First-principles data

- SrCo₂GeP (Cm, No. 8): DFT-PBEsol formation energy -0.69 eV/atom
- SnGe₂C₄Si (Aem2, No. 39): AM05 (remark: doubtful: it includes the strain energy of another functional's geometry) energy relative to the I-4 order 5.761 meV/atom
- Ag₂CoNiAl₄ (P4mm, No. 99): DFT (r2SCAN) volume 13.9 Å³/atom
- CI₃F (Pnma, No. 62), at 6 GPa: r2SCAN+rVV10 calculated smallest direct gap 1.777 eV
- Al (Fm-3m), +3.38% shear strain between [001] and [110]: AM05 calculated band gap 0.00 eV; vs measured: unstrained Al (Fm-3m): band gap = 0 eV (a metal, no gap)
- ScRuIn₅ (P4/mmm, No. 123): LAK (remark: doubtful: it includes the strain energy of another functional's geometry) formation energy -0.26 eV/atom
- GaAl4P4As (R3m): hybrid DFT (HSE06) calculated band gap 2.10 eV
- Pb₄Sn₃Te₇ (R3m, No. 160): SevenNet-0 (machine-learned potential) lowest optical phonon at the zone centre (negative if imaginary) 21.53 cm⁻¹
- Zr₄N₃ (R-3m, No. 166): DFT (r2SCAN) density 6.952 g/cm³, mean distance to the nearest neighbour 2.285 Å, lattice constant a 3.264 Å, lattice constant c 31.61 Å, mean distance from the Zr site to its first shell of neighbours 2.295 Å
- La₂TaNbO₈ (C2, No. 5), -0.75% biaxial strain in the (100) plane: DFT-PBEsol longest distance from O to its first shell of neighbours 1.937 Å, strain normal to the (100) plane 0.650 %
- Bi₃As₅Te₆ (Pm, No. 6), -1% biaxial strain in the (001) plane: DFT-PBEsol energy relative to the unstrained cell 1.484 meV/atom, mean in-plane stress, positive in tension -0.837 GPa
- TaPt₂ (Fd-3m, No. 227): DFT-PBEsol lowest optical phonon at the zone centre (negative if imaginary) -78.01 cm⁻¹
- La₄SnSe₃ (I4/mmm, No. 139), -2.25% uniaxial strain along [110]: PET-OMat-S (machine-learned potential) volume 30.1 Å³/atom
- Rb₂Cd₂PBi (P4mm, No. 99): DFT (r2SCAN) (remark: doubtful: the gap is so narrow that the bands may be inverted) mean electron effective mass 0.17 m_e
- Sn2GeSe3 (C2/c): hybrid DFT (HSE06) (remark: doubtful: it includes the strain energy of another functional's geometry) energy relative to the Immm order 1.118 meV/atom
- WHfS2Te2 (P-3m1), at 3 GPa: HSE06+D3(BJ) calculated band gap 0.00 eV